Calculated properties

crystal & space group & method & remark & formation energy [eV per atom] \\
\hline
ZrPtGe & Pnma & mBEEF & doubtful: it includes the strain energy of another functional's geometry & -1.1 \\
TaMoRh8 & Cmmm & PET-OMat-S (machine-learned potential) & - & -0.1 \\